Calculated properties

[PBE0-D3(BJ)//ωB97X-D3(BJ)] gas-phase dissociative ionization e⁻ + WO2(OMe) → WO2⁺ + OCH3 + 2 e⁻ (remark: not checked against measurements): 0 K thermochemical limit for the reaction = 13.52 eV
[PBE0-D3(BJ)//ωB97X-D3(BJ)] gas-phase dissociative electron attachment e⁻ + GeMe(OMe) → GeMe⁻ + OCH3 (remark: not checked against measurements): 0 K thermochemical limit for the reaction = 2.83 eV
[PBE0-D3(BJ)//ωB97X-D3(BJ)] gas-phase dissociative ionization e⁻ + MoCp(CO)2 → MoCp(CO) + CO⁺ + 2 e⁻ (remark: not checked against measurements; a ground state's spin is unsure): 0 K thermochemical limit for the reaction = 16.19 eV
[B2GP-PLYP-D3(BJ)//ωB97X-D3(BJ)] Te(CF3)⁺ + CF3 + 2e⁻ channel in electron ionization of gas-phase Te(CF3)2 (remark: not checked against measurements): 0 K thermochemical limit for the reaction = 11.28 eV
[B2GP-PLYP-D3(BJ)//ωB97X-D3(BJ)] the gas-phase dissociative electron attachment e⁻ + BMe2(SMe) → BMe(SMe) + CH3⁻ (remark: not checked against measurements): 0 K thermochemical limit for the reaction = 4.27 eV
[B2GP-PLYP-D3(BJ)//ωB97X-D3(BJ)] the gas-phase ion-pair formation e⁻ + BMe2(OEt) → BMe(OEt)⁺ + CH3⁻ + e⁻ (remark: not checked against measurements): 0 K thermochemical limit for the reaction = 9.81 eV
[B2GP-PLYP-D3(BJ)//ωB97X-D3(BJ)] gas-phase dissociative ionization e⁻ + InCpCl2 → InCpCl + Cl⁺ + 2 e⁻ (remark: not checked against measurements): 0 K thermochemical limit for the reaction = 16.50 eV
[ωB97M-V//ωB97X-D3(BJ)] dissociative electron capture by gaseous NbCl4 to give NbCl3⁻ and atomic chlorine (remark: not checked against measurements): 0 K thermochemical limit for the reaction = 1.89 eV
[B2GP-PLYP-D3(BJ)//ωB97X-D3(BJ)] gas-phase ion-pair formation e⁻ + thiophene → C4H3S⁺ (SMILES [c]1ccsc1) + H⁻ + e⁻ (remark: not checked against measurements; a ground state's spin is unsure): 0 K thermochemical limit for the reaction = 13.04 eV
[r2SCAN-D4//ωB97X-D3(BJ)] gas-phase dissociative electron attachment e⁻ + SiMe(OEt) → SiMe⁻ + OEt (remark: not checked against measurements; a structure keeps a stray imaginary mode): 0 K thermochemical limit for the reaction = 3.44 eV
[CCSD(T)//ωB97X-D3(BJ)] gas-phase dissociative attachment (e + CF3CH2CHF2 → CHF2 + CF3CH2⁻), parent molecule: 1,1,1,3,3-pentafluoropropane (remark: not checked against measurements): 0 K thermochemical limit for the reaction = 2.65 eV
[r2SCAN-D4//ωB97X-D3(BJ)] gas-phase dissociative electron attachment e⁻ + ZrCp(NH2)2 → ZrCp(NH2)⁻ + NH2 (remark: not checked against measurements; a ground state's spin is unsure): 0 K thermochemical limit for the reaction = 3.79 eV
[PBE0-D3(BJ)//ωB97X-D3(BJ)] gas-phase dissociative ionization e⁻ + SiCl2(OMe) → SiCl2⁺ + OCH3 + 2 e⁻ (remark: not checked against measurements): 0 K thermochemical limit for the reaction = 12.46 eV
[CCSD(T)//ωB97X-D3(BJ)] gas-phase dissociative electron attachment e⁻ + SiMe2(CF3) → SiMe(CF3)⁻ + CH3 (remark: not checked against measurements): 0 K thermochemical limit for the reaction = 1.29 eV
[B2GP-PLYP-D3(BJ)//ωB97X-D3(BJ)] gas-phase dissociative electron attachment e⁻ + BMe2(OSiH3) → BMe(OSiH3)⁻ (rearranged) + CH3 (remark: not checked against measurements): 0 K thermochemical limit for the reaction = 2.54 eV
[ωB97M-V//ωB97X-D3(BJ)] gas-phase ion-pair formation e⁻ + ReO(NMe2) → Re(NMe2)⁺ + O⁻ + e⁻ (remark: not checked against measurements; a ground state's spin is unsure): 0 K thermochemical limit for the reaction = 12.23 eV
[PBE0-D3(BJ)//ωB97X-D3(BJ)] gas-phase dissociative ionization e⁻ + SnCl(NMe2) → SnCl + NMe2⁺ + 2 e⁻ (remark: not checked against measurements; a ground state's spin is unsure; the ion is taken intact, though it has a lower isomer): 0 K thermochemical limit for the reaction = 11.36 eV
[B2GP-PLYP-D3(BJ)//ωB97X-D3(BJ)] gas-phase dissociative electron attachment e⁻ + Ta(tBu)Cl4 → Ta(tBu)Cl3 + Cl⁻ (remark: not checked against measurements): 0 K thermochemical limit for the reaction = 0.31 eV
[ωB97M-V//ωB97X-D3(BJ)] dissociative electron capture by gaseous SiBr4 to give SiBr3⁻ and atomic bromine (remark: not checked against measurements): 0 K thermochemical limit for the reaction = 0.54 eV
[PBE0-D3(BJ)//ωB97X-D3(BJ)] the gas-phase dissociative electron attachment e⁻ + InMe2(OAc) → InMe(OAc) + CH3⁻ (remark: not checked against measurements): 0 K thermochemical limit for the reaction = 2.75 eV
[PBE0-D3(BJ)//ωB97X-D3(BJ)] Rh(NH3)⁺ + CO + 2e⁻ channel in electron ionization of gas-phase Rh(CO)(NH3) (remark: not checked against measurements): 0 K thermochemical limit for the reaction = 8.74 eV
[B2GP-PLYP-D3(BJ)//ωB97X-D3(BJ)] the gas-phase dissociative ionization e⁻ + SnFCl → SnCl⁺ + F + 2 e⁻ (remark: not checked against measurements): 0 K thermochemical limit for the reaction = 12.19 eV
[r2SCAN-D4//ωB97X-D3(BJ)] gas-phase dissociative electron attachment e⁻ + GeMe2(NH2) → GeMe2⁻ + NH2 (remark: not checked against measurements): 0 K thermochemical limit for the reaction = 1.90 eV
[r2SCAN-D4//ωB97X-D3(BJ)] the gas-phase dissociative electron attachment e⁻ + InCl2(OtBu) → InCl2 + OtBu⁻ (remark: not checked against measurements): 0 K thermochemical limit for the reaction = 1.12 eV